r2SCAN gives CdNiTh in No. 63 a n(Cd 4d) per atom summed over filled states of 9.9 and a band center ε_4d − E_F of occupied Cd states of -9.18 eV.
r2SCAN+U predicts that CaV4O20P4 in No. 2 has a n(V 3d) per atom summed over filled states of 2.9, an occupied V 3d band center relative to the valence band maximum of -4.53 eV, a n(P 3p) per atom summed over filled states of 1.0, an occupied P 3p band center relative to the valence band maximum of -6.62 eV, a n(O 2p) per atom summed over filled states of 4.9 and an occupied O 2p band center relative to the valence band maximum of -4.18 eV.